W-Pd-Cu compound WPd₃Cu₂ (space group P4/mmm, No. 123), substitutional Cr on the W site, 1 in every 4 substituted
functional: HSE12s
remark: doubtful
net spin magnetisation per cell: 2.062 Bohr magnetons

HgCdSSe (space group Cm, No. 8), substitutional Bi on the S site (site 1 of 4), 1 in every 8 substituted
functional: r2SCAN
remark: doubtful
net spin magnetisation per cell: 0.222 Bohr magnetons
largest local spin magnetic moment μ_spin: 0.060 Bohr magnetons

2H-CuScO₂ (space group P6₃/mmc, No. 194), substitutional Gd on the Sc site, 1 in every 8 substituted
functional: r2SCAN
net spin magnetisation per cell: 7 Bohr magnetons
largest local spin magnetic moment μ_spin: 6.733 Bohr magnetons

zirconium vanadium telluride (Zr₂VTe₆), neutral Te vacancy (next to 3 Zr) in a sheet, 27 atoms/cell
functional: r2SCAN
remark: doubtful
net spin magnetisation per cell: 6.094 Bohr magnetons

lithium tantalum oxide (Li₃TaO₄) (space group P2/c, No. 13), substitutional N on the O site (5-fold site), 1 in every 16 substituted
functional: PBEsol
remark: doubtful
net spin magnetisation per cell: 0.999 Bohr magnetons

Li-Zr-Ni-In compound LiZrNiIn (space group F4̄3m, No. 216), neutral antisite Ni on the In sublattice, 32 atoms/cell
functional: r2SCAN+rVV10
net spin magnetisation per cell: 2.944 Bohr magnetons
largest local spin magnetic moment μ_spin: 1.136 Bohr magnetons

orthorhombic AgCNS, substitutional Sn on the Ag site, 1 in every 8 substituted
functional: PBEsol
net spin magnetisation per cell: 1 Bohr magnetons
largest local spin magnetic moment μ_spin: 0.118 Bohr magnetons

Sr-Cu-Al compound Sr₃Cu₉Al₂ (space group C2/m, No. 12), substitutional Fe on the Cu site (4-fold site), 1 in every 18 substituted
functional: r2SCAN
remark: doubtful
net spin magnetisation per cell: 2.224 Bohr magnetons